OH-terminated α-cristobalite SiO₂(101), 4.9 single SiOH/nm², reaction O-Sb(NMe2)2* + H2S → O-Sb(NMe2)(SH)* + HNMe2 (co-reactant's ligand exchange; following O-H* + Sb(NMe2)3 → O-Sb(NMe2)2* + HNMe2; the grafted Sb is bonded to one O of the surface), 1.63 nm² cell / transition-state theory on ωB97M-V//r2SCAN+rVV10 with a CCSD(T) cluster correction (remark: r2SCAN+rVV10 missed its lab check on barriers) / log₁₀ of the first-order rate constant for reaction from the adsorbed state, in s⁻¹, at 300 °C: 8.6 / log₁₀ of the first-order rate constant for reaction from the adsorbed state, in s⁻¹, at 400 °C: 9.0